| crystal | system | functional | remark | result |
|---|---|---|---|---|
| reaction [Cu(H2O)6]²⁺ + S2O3²⁻ ⇌ [Cu(S2O3)(H2O)3] + 3 H2O in aqueous solution | ligand, in any protonation state: thiosulfate | PBE0-D3(BJ)/SMD//B3LYP-D4 with no outer waters | the same calculation in ωB97M-V/SMD missed its lab check; the method's mean absolute error on like measurements is 8.8 log units | common logarithm of the equilibrium binding constant at 25 °C 20.1 |
| aqueous complexation reaction [Co(H2O)6]3+ + C3H4N2 = [Co(C3H4N2)(H2O)5]3+ + H2O | ligand, in any protonation state: imidazole | PBE0-D3(BJ)/SMD//B3LYP-D4 with no outer waters | the same calculation in ωB97M-V/SMD missed its lab check; the method's mean absolute error on like measurements is 8.8 log units; a ligand is largely a radical, so the oxidation state is only formal; a species may have a lower form | common logarithm of the equilibrium binding constant at 25 °C 15.9 |
| conversion of aqueous [Fe(H2O)6]²⁺ to [Fe(C3H4N2)(OH)(H2O)4]⁺ by uptake of C3H3N2⁻ and loss of H2O | ligand, in any protonation state: pyrazole | ωB97M-V/SMD//B3LYP-D4 with no outer waters | this method missed its lab check; the method's mean absolute error on like measurements is 8.1 log units | common logarithm of the equilibrium binding constant at 25 °C 13.7; standard Gibbs free energy of reaction at 25 °C -78.0 kJ mol⁻¹ |
| aqueous 1:1 reaction of [In(H2O)6]³⁺ with the C8H4O4²⁻ anion yielding [In(C8H5O4)(OH)(H2O)4]⁺ plus H2O | ligand, in any protonation state: phthalate | r²SCAN-D4/SMD//B3LYP-D4 with no outer waters | the same calculation in ωB97M-V/SMD missed its lab check; the method's mean absolute error on like measurements is 8.8 log units | common logarithm of the equilibrium binding constant at 25 °C 17.8 |
| reaction [La(H2O)9]³⁺ + C2H3O2⁻ ⇌ [La(C2H3O2)(H2O)8]²⁺ + H2O in aqueous solution | ligand, in any protonation state: acetate | r²SCAN-D4/SMD//B3LYP-D4 with no outer waters | the same calculation in ωB97M-V/SMD missed its lab check; the method's mean absolute error on like measurements is 8.8 log units | common logarithm of the equilibrium binding constant at 25 °C 6.4 |
| aqueous ligand substitution ([Cu(C3H4N2)(OH)] + C3H3N2⁻ = [Cu(C3H3N2)2]⁻ + H2O) | ligand, in any protonation state: pyrazole | LC-ωPBE-D3(BJ)/SMD//B3LYP-D4 with no outer waters | the same calculation in ωB97M-V/SMD missed its lab check; the method's mean absolute error on like measurements is 8.8 log units | common logarithm of the equilibrium binding constant at 25 °C 8.6 |
| ligand substitution in aqueous medium according to [Cu(H2O)4]⁺ + C5H8NO2⁻ → [Cu(C5H8NO2)(H2O)] + 3 H2O | ligand, in any protonation state: L-prolinate | PBE0-D3(BJ)/SMD//B3LYP-D4 with 12 explicit outer waters | the same calculation in ωB97M-V/SMD missed its lab check; the method's mean absolute error on like measurements is 2.2 log units | common logarithm of the equilibrium binding constant at 25 °C 6.6 |
| conversion of aqueous [Cu(H2O)6]²⁺ to [Cu(C2H4N4)(OH)(H2O)3]⁺ with uptake of one C2H3N4⁻ and loss of 2 H2O | ligand, in any protonation state: 3-amino-1,2,4-triazole | r²SCAN-D4/SMD//B3LYP-D4 with no outer waters | the same calculation in ωB97M-V/SMD missed its lab check; the method's mean absolute error on like measurements is 8.8 log units | common logarithm of the equilibrium binding constant at 25 °C 18.6 |
| aqueous equilibrium [In(C2O4)2(H2O)2]⁻ + C2O4²⁻ ⇌ [In(C2O4)3]³⁻ + 2 H2O | ligand, in any protonation state: oxalate | ωB97M-V/SMD//B3LYP-D4 with 12 explicit outer waters | this method missed its lab check; the method's mean absolute error on like measurements is 1.8 log units | common logarithm of the equilibrium binding constant at 25 °C 2.5; standard Gibbs free energy of reaction at 25 °C -14.3 kJ mol⁻¹ |
| complexation reaction [MnF2(H2O)4] + F⁻ ⇌ [MnF3(H2O)3]⁻ + H2O in aqueous solution | - | r²SCAN-D4/SMD//B3LYP-D4 with no outer waters | the same calculation in ωB97M-V/SMD missed its lab check; the method's mean absolute error on like measurements is 8.8 log units | common logarithm of the equilibrium binding constant at 25 °C 10.0 |
| reaction [Ga(H2O)6]³⁺ + NO2⁻ ⇌ [Ga(NO2)(H2O)5]²⁺ + H2O in aqueous solution | ligand, in any protonation state: nitrite | ωB97M-V/SMD//B3LYP-D4 with no outer waters | this method missed its lab check; the method's mean absolute error on like measurements is 8.1 log units | common logarithm of the equilibrium binding constant at 25 °C 7.3; standard Gibbs free energy of reaction at 25 °C -41.6 kJ mol⁻¹ |
| aqueous complexation reaction [Fe(NH3)(H2O)5]3+ + NH3 = [Fe(NH3)2(H2O)4]3+ + H2O | - | PBE0-D3(BJ)/SMD//B3LYP-D4 with 12 explicit outer waters | the same calculation in ωB97M-V/SMD missed its lab check; the method's mean absolute error on like measurements is 2.2 log units | common logarithm of the equilibrium binding constant at 25 °C 4.7 |
| [Fe(H2O)6]3+ + C2H3O3- = [Fe(C2H3O3)(H2O)4]2+ + 2 H2O (aqueous) | ligand, in any protonation state: glycolate | LC-ωPBE-D3(BJ)/SMD//B3LYP-D4 with no outer waters | the same calculation in ωB97M-V/SMD missed its lab check; the method's mean absolute error on like measurements is 8.8 log units | common logarithm of the equilibrium binding constant at 25 °C 15.1 |
| [Ru(H2O)6]³⁺(aq) + C5H7NO4²⁻(aq) ⇌ [Ru(C5H8NO4)(OH)(H2O)3]⁺(aq) + 2 H2O | ligand, in any protonation state: L-glutamate | ωB97M-V/SMD//B3LYP-D4 with 12 explicit outer waters | this method missed its lab check; the method's mean absolute error on like measurements is 1.8 log units | common logarithm of the equilibrium binding constant at 25 °C 18.2; standard Gibbs free energy of reaction at 25 °C -104.0 kJ mol⁻¹ |
| the aqueous equilibrium [Ru(H2O)6]³⁺ + C6H15NO3 ⇌ [Ru(C6H15NO3)(H2O)3]³⁺ + 3 H2O | ligand, in any protonation state: triethanolamine | PBE0-D3(BJ)/SMD//B3LYP-D4 with 12 explicit outer waters | the same calculation in ωB97M-V/SMD missed its lab check; the method's mean absolute error on like measurements is 2.2 log units | common logarithm of the equilibrium binding constant at 25 °C 12.4 |
| conversion of aqueous [Fe(H2O)6]²⁺ to [Fe(NO3)(H2O)5]⁺ by uptake of NO3⁻ and loss of H2O | ligand, in any protonation state: nitrate | r²SCAN-D4/SMD//B3LYP-D4 with no outer waters | the same calculation in ωB97M-V/SMD missed its lab check; the method's mean absolute error on like measurements is 8.8 log units | common logarithm of the equilibrium binding constant at 25 °C 2.3 |
| [Sc(H2O)7]3+ + C5H7O2- = [Sc(C5H7O2)(H2O)5]2+ + 2 H2O (aqueous) | ligand, in any protonation state: acetylacetonate | PBE0-D3(BJ)/SMD//B3LYP-D4 with no outer waters | the same calculation in ωB97M-V/SMD missed its lab check; the method's mean absolute error on like measurements is 8.8 log units | common logarithm of the equilibrium binding constant at 25 °C 21.7 |
| the aqueous equilibrium [Co(H2O)6]²⁺ + HO2⁻ ⇌ [Co(HO2)(H2O)5]⁺ + H2O | ligand, in any protonation state: peroxide | ωB97M-V/SMD//B3LYP-D4 with 12 explicit outer waters | this method missed its lab check; the method's mean absolute error on like measurements is 1.8 log units | common logarithm of the equilibrium binding constant at 25 °C 5.6; standard Gibbs free energy of reaction at 25 °C -32.2 kJ mol⁻¹ |
| aqueous complexation reaction [NiF(H2O)5]⁺ + F⁻ = [NiF2(H2O)4]⁰ + H2O | - | r²SCAN-D4/SMD//B3LYP-D4 with no outer waters | the same calculation in ωB97M-V/SMD missed its lab check; the method's mean absolute error on like measurements is 8.8 log units | common logarithm of the equilibrium binding constant at 25 °C 11.4 |
| reaction [Pt(H2O)4]²⁺ + C2O4²⁻ ⇌ [Pt(C2O4)(H2O)2] + 2 H2O in aqueous solution | ligand, in any protonation state: oxalate | ωB97M-V/SMD//B3LYP-D4 with 12 explicit outer waters | this method missed its lab check; the method's mean absolute error on like measurements is 1.8 log units | common logarithm of the equilibrium binding constant at 25 °C 10.2; standard Gibbs free energy of reaction at 25 °C -58.1 kJ mol⁻¹ |
| solution-phase equilibrium C4H2O4²⁻ + [Ni(H2O)6]²⁺ ⇌ [Ni(C4H2O4)(H2O)5]⁰ + H2O (solvent: water) | ligand, in any protonation state: maleate | r²SCAN-D4/SMD//B3LYP-D4 with no outer waters | the same calculation in ωB97M-V/SMD missed its lab check; the method's mean absolute error on like measurements is 8.8 log units | common logarithm of the equilibrium binding constant at 25 °C 14.0 |
| [Cr(H2O)6]3+ + C2H4NO2- = [Cr(C2H4NO2)(H2O)4]2+ + 2 H2O (aqueous) | ligand, in any protonation state: glycinate | ωB97M-V/C-PCM//B3LYP-D4 with no outer waters | the same calculation in ωB97M-V/SMD missed its lab check | common logarithm of the equilibrium binding constant at 25 °C 32.3 |
| stepwise complex formation [GaF4(H2O)2]⁻ + F⁻ ⇌ [GaF5(H2O)]²⁻ + H2O in water | - | r²SCAN-D4/SMD//B3LYP-D4 with 12 explicit outer waters | the same calculation in ωB97M-V/SMD missed its lab check; the method's mean absolute error on like measurements is 1.9 log units | common logarithm of the equilibrium binding constant at 25 °C -2.7 |
| stepwise complex formation [CrF4(H2O)2]⁻ + F⁻ ⇌ [CrF5(H2O)]²⁻ + H2O in water | - | r²SCAN-D4/SMD//B3LYP-D4 with no outer waters | the same calculation in ωB97M-V/SMD missed its lab check; the method's mean absolute error on like measurements is 8.8 log units | common logarithm of the equilibrium binding constant at 25 °C 10.5 |
| aqueous complexation reaction [Co(NH3)3(H2O)3]3+ + NH3 = [Co(NH3)4(H2O)2]3+ + H2O | - | ωB97M-V/SMD//B3LYP-D4 with 12 explicit outer waters | this method missed its lab check; the method's mean absolute error on like measurements is 1.8 log units; a species may have a lower form | common logarithm of the equilibrium binding constant at 25 °C 7.2; standard Gibbs free energy of reaction at 25 °C -41.0 kJ mol⁻¹ |
| reaction [Ba(H2O)9]²⁺ + C4H4O6²⁻ ⇌ [Ba(C4H4O6)(H2O)7] + 2 H2O in aqueous solution | ligand, in any protonation state: L-tartrate | PBE0-D3(BJ)/SMD//B3LYP-D4 with 12 explicit outer waters | the same calculation in ωB97M-V/SMD missed its lab check; the method's mean absolute error on like measurements is 2.2 log units | common logarithm of the equilibrium binding constant at 25 °C 3.7 |
| the aqueous equilibrium [Ga(H2O)6]³⁺ + C6H4O2²⁻ ⇌ [Ga(C6H4O2)(H2O)4]⁺ + 2 H2O | ligand, in any protonation state: catecholate | r²SCAN-D4/SMD//B3LYP-D4 with 12 explicit outer waters | the same calculation in ωB97M-V/SMD missed its lab check; the method's mean absolute error on like measurements is 1.9 log units | common logarithm of the equilibrium binding constant at 25 °C 20.0 |
| reaction [Sn(H2O)5]²⁺ + C6H4O2²⁻ ⇌ [Sn(C6H4O2)(H2O)2] + 3 H2O in aqueous solution | ligand, in any protonation state: catecholate | ωB97M-V/SMD//B3LYP-D4 with no outer waters | this method missed its lab check; the method's mean absolute error on like measurements is 8.1 log units | common logarithm of the equilibrium binding constant at 25 °C 39.9; standard Gibbs free energy of reaction at 25 °C -227.5 kJ mol⁻¹ |
| the aqueous equilibrium [Fe(H2O)6]²⁺ + C4H4O6²⁻ ⇌ [Fe(C4H4O6)(H2O)3] + 3 H2O | ligand, in any protonation state: L-tartrate | ωB97M-V/SMD//B3LYP-D4 with 12 explicit outer waters | this method missed its lab check; the method's mean absolute error on like measurements is 1.8 log units | common logarithm of the equilibrium binding constant at 25 °C 6.0; standard Gibbs free energy of reaction at 25 °C -34.1 kJ mol⁻¹ |
| aqueous 1:1 reaction of [Cr(H2O)6]³⁺ with the HPO4²⁻ anion yielding [Cr(HPO4)(H2O)5]⁺ plus H2O | ligand, in any protonation state: phosphate | ωB97M-V/SMD//B3LYP-D4 with 12 explicit outer waters | this method missed its lab check; the method's mean absolute error on like measurements is 1.8 log units | common logarithm of the equilibrium binding constant at 25 °C 9.6; standard Gibbs free energy of reaction at 25 °C -54.9 kJ mol⁻¹ |
| solution-phase equilibrium C2H7NO + [Pb(H2O)6]²⁺ ⇌ [Pb(C2H7NO)(H2O)4]²⁺ + 2 H2O (solvent: water) | ligand, in any protonation state: ethanolamine | ωB97M-V/SMD//B3LYP-D4 with no outer waters | this method missed its lab check; the method's mean absolute error on like measurements is 8.1 log units | common logarithm of the equilibrium binding constant at 25 °C 5.5; standard Gibbs free energy of reaction at 25 °C -31.4 kJ mol⁻¹ |
| the aqueous equilibrium [Fe(C6H4O2)(H2O)4]⁺ + C6H4O2²⁻ ⇌ [Fe(C6H4O2)2(H2O)2]⁻ + 2 H2O | ligand, in any protonation state: catecholate | r²SCAN-D4/SMD//B3LYP-D4 with 12 explicit outer waters | the same calculation in ωB97M-V/SMD missed its lab check; the method's mean absolute error on like measurements is 1.9 log units; a ligand is largely a radical, so the oxidation state is only formal | common logarithm of the equilibrium binding constant at 25 °C 17.2 |